ordered Ge0.5Sn0.5Se2, nanosheet, +0.8% biaxial strain in its plane / PBE0@PBE / electron affinity 5.20 eV
Sb2SSeTe, nanosheet, +1.5% biaxial strain in its plane / DFT-LDA (remark: doubtful) / electron affinity 4.49 eV
ZrSSe, sheet / DFT (PBEsol) / electron affinity 5.23 eV
ordered In0.5Ga0.5S, nanosheet / HSE06 hybrid DFT (remark: doubtful) / electron affinity 4.00 eV
GeSc2Se4, nanosheet, -1.5% biaxial strain in its plane / HSE06 hybrid DFT (remark: doubtful) / electron affinity 4.71 eV
Hf2ZrS2Se4, sheet, +2.25% uniaxial strain in its plane, at right angles to a shortest lattice vector / r2SCAN meta-GGA (remark: doubtful) / electron affinity 4.96 eV
LaLuGeI2, sheet, +1.2% biaxial strain in its plane / DFT (PBE) (remark: doubtful) / electron affinity 4.19 eV
ordered W0.5Mo0.5Te2, nanosheet / DFT (PBEsol) / electron affinity 3.68 eV
GeSe, nanosheet, +0.75% biaxial strain in its plane / DFT (PBE) / electron affinity 4.68 eV
GeBiSbS4, nanosheet, +0.5% biaxial strain in its plane / r2SCAN+rVV10 (remark: doubtful) / electron affinity 5.00 eV
MgZnPI, nanosheet, +3% uniaxial strain in its plane, at right angles to a shortest lattice vector / PW91 (remark: doubtful) / electron affinity 2.19 eV
BiSbI6, sheet, +2% uniaxial strain along a shortest lattice vector, other dimensions held / DFT (PBE) / electron affinity 4.09 eV